Computed values

| crystal | case | functional | remark | E_A (Arrhenius) for volatile product desorption at 250 °C [eV] | log10 k_des (k_des in s⁻¹) for the gaseous product at 250 °C |
|---|---|---|---|---|---|
| a-SiO₂ with a surface OH coverage of 4.1 per nm² | reaction [C2H3O2]* + Hf(NMe2)4 → NMe2* + [C2H3O2]Hf(NMe2)3 (Hf(NMe2)4 = tetrakis(dimethylamido)hafnium) at a full inhibitor layer of acetic acid (bound by AcOH + OH* → C2H3O2* + H2O; 3.4 per nm²), cell footprint 1.45 nm², gas pressure set to 10 Pa | transition-state theory on optB88-vdW//r2SCAN+rVV10 | not checked against measurements; one patch of a glass that a learned potential made; the slab has a lower form; with estimated vibrations | 1.20 | 9.5 |